Calculated properties

PBEsol+D3 run on rhombohedral GaP [No. 166], (0001)-oriented surface, 12.7 Å thick finished: work function Φ = 4.30 eV; vs expt.: GaP (F-43m): work function = 4.7 eV
r2SCAN run on trigonal Y3AuZn2 [No. 164], (11-20)-oriented surface, 10.0 Å thick finished: work function Φ = 3.52 eV
LDA run on CaScZnGa, (110) film, about 7 Å thick finished: work function Φ = 3.69 eV
HISS run on beta-ZrSi, (100)-oriented surface, 9.3 Å thick finished: work function Φ = 4.01 eV
HSE12 run on BaMg2Ge2, (100) slab, roughly 9 Å in thickness, outermost Mg sites occupied by Cd (remark: doubtful: this k-mesh is coarse for a metal) finished: work function Φ = 3.22 eV
mBEEF run on La3Zn2Ga [Cmmm], (100) surface, 7.8 Å film finished: work function Φ = 3.15 eV
HSE06 run on Bi3TeSe3 [P21/m], (010) surface, 6.1 Å film finished: work function Φ = 4.53 eV
r2SCAN run on Heusler NbCo2Al [No. 225], (110)-oriented surface, 8.3 Å thick (remark: doubtful) finished: work function Φ = 4.46 eV
r2SCAN run on tetragonal TaRh2Al [No. 139], (100)-oriented surface, 6.1 Å thick finished: work function Φ = 4.63 eV
optB88-vdW run on tetragonal CaNi4Sb2 [No. 136], (100)-oriented surface, 11.3 Å thick finished: work function Φ = 3.66 eV
PBEsol run on MnRhAs [P63mc], (11-20) surface, 4.0 Å film finished: work function Φ = 4.40 eV
PBEsol run on Ti5Ru3 [P4/mmm], (110) surface, 8.6 Å film finished: work function Φ = 4.38 eV
HSEsol run on monoclinic La6CuSe5 [No. 12], (010)-oriented surface, 6.4 Å thick finished: work function Φ = 2.78 eV
vdW-DF3-opt1 run on hexagonal NbMoRuC [No. 187], (11-20)-oriented surface, 7.5 Å thick finished: work function Φ = 4.24 eV
N12-SX run on monoclinic Si5CGe4 [No. 8], (010)-oriented surface, 5.6 Å thick (remark: doubtful: this k-mesh is coarse for a metal) finished: work function Φ = 4.92 eV
PBEsol run on AgCu4Al2, (100) slab, approximately 8 Å thick, indexed in the ordered unit cell, with Ir on the outermost Ag sites finished: work function Φ = 4.44 eV